Computed values

LaTiMnB2 (space group F222); MACE-MPA-0 (machine-learned potential); energy of mixing from LaMn2B2 and LaTi2B2 in the I4/mmm structure 33.91 meV/atom